DFT results

Q: What does DFT (r2SCAN) give for C2Sc3Te2Y (P3m1)?
A: The reflectance at 450 nm is 30 %, the reflectance at 550 nm is 40 %, the reflectance at 633 nm is 38 % and the reflectance at 650 nm is 38 %.